DFT results

Q: What does r²SCAN+D4 give for a 2D form of SSb2Se2 (remark: doubtful: it includes the strain energy of another functional's geometry)?
A: The energy of mixing from Sb2S3 and Sb2Se3 as such sheets is 5.358 meV/atom.